| Compound | Theory | Remark | Eb at the lowest-energy site, relative to the free atom (positive = bound) [eV] | Energy at the top of the pass-through barrier, relative to the atom far from the sheet [eV] | Lowest-energy-site energy with respect to bulk rhodium [eV] | Relative energy of the pass-through transition state (zero: Rh atom in its bulk) [eV] |
|---|---|---|---|---|---|---|
| one Rh atom on free-standing pristine monolayer 1H-MoS2 | r2SCAN+rVV10 | this method missed its lab check | 2.98 | 1.13 | 2.80 | 6.92 |